r²SCAN gives LuCoC2 (space group Amm2) a mass density of 9.50 g/cm³, an E$_{compound}$ − E$_{competing}$ phases of -51 meV per atom, an energy of cohesion of 6.44 eV atom⁻¹ and a Fermi-level density of states of 0.38 per eV per atom.

r²SCAN+rVV10 predicts that F$_{48}$P$_{16}$PbPd$_{3}$ (space group I-4m2) has a mass density of 2.64 g/cm³, an E$_{compound}$ − E$_{competing}$ phases of 103 meV per atom and an energy of cohesion of 4.08 eV atom⁻¹.

r²SCAN+rVV10 predicts that Ca$_{2}$InPd$_{2}$ (space group C2/c) has a mass density of 5.99 g/cm³, an E$_{compound}$ − E$_{competing}$ phases of -36 meV per atom, an energy of cohesion of 3.94 eV atom⁻¹ and a Fermi-level density of states of 0.28 per eV per atom.

rev-vdW-DF2 gives NbTe3 (space group P21/m) a mass density of 7.28 g/cm³, an E$_{compound}$ − E$_{competing}$ phases of 61 meV per atom and a Fermi-level density of states of 0.42 per eV per atom.

r²SCAN+rVV10 gives MgZr(BO3)2 (space group R-3) a mass density of 3.95 g/cm³, an E$_{compound}$ − E$_{competing}$ phases of 18 meV per atom and an energy of cohesion of 6.83 eV atom⁻¹.

r²SCAN gives CaN$_{5}$Zr$_{4}$ (space group I4/m) a mass density of 6.39 g/cm³, an E$_{compound}$ − E$_{competing}$ phases of 25 meV per atom, an energy of cohesion of 6.74 eV atom⁻¹ and a Fermi-level density of states of 0.25 per eV per atom.

r²SCAN+rVV10 gives In$_{2}$Pd$_{3}$Sr (space group P6/mmm) a mass density of 8.47 g/cm³, an E$_{compound}$ − E$_{competing}$ phases of 19 meV per atom, an energy of cohesion of 4.12 eV atom⁻¹ and a Fermi-level density of states of 0.22 per eV per atom.

r²SCAN+rVV10 gives triclinic La$_{2}$O$_{9}$W$_{2}$ a mass density of 7.59 g/cm³, an E$_{compound}$ − E$_{competing}$ phases of 6 meV per atom and an energy of cohesion of 6.99 eV atom⁻¹.